Within r²SCAN ΔSCF, an O atom (neighbours Ga at 2.03 Å (which has 4 O), Zn at 2.04 Å (4 O), In at 2.09 Å (6 O), Zn at 2.11 Å (4 O); 3.61 Å from the defect) at interstitial H (charge -1; as H on metal; nearest metals Zn at 1.7 Å, In at 2.1 Å, Zn at 2.9 Å, Ga at 3.0 Å and In at 3.2 Å) in glassy InGaZnO4 (remark: not checked against measurements; a learned potential made the glass; usually not the lowest form at this charge; includes a lasting rearrangement of the glass; without the cell's charged background, about 0.2 eV higher per unit of positive charge) is found to have a ΔBE(O 1s) relative to the O mean in the defect-free film of 0.81 eV.